H1 Pt2 Sr2 (Pmmn, no. 59) by DFT (r2SCAN) -> density 8.04 g/cm³, energy above competing phases 196 meV/atom, cohesive energy 4.11 eV/atom, states at Fermi level 0.30 per eV per atom
BaCuAs (P63/mmc) by r2SCAN+rVV10 -> density 6.18 g/cm³, energy above competing phases -43 meV/atom, cohesive energy 4.05 eV/atom, states at Fermi level 0.07 per eV per atom
Bi1 Cd1 O6 Sb1 (P312, no. 149) by r2SCAN+rVV10 -> density 7.48 g/cm³, energy above competing phases 75 meV/atom, cohesive energy 3.95 eV/atom
Na2Zn(SeO4)2·2H2O (P-1, no. 2) by DFT (r2SCAN) -> density 3.52 g/cm³, energy above competing phases -11 meV/atom, cohesive energy 3.67 eV/atom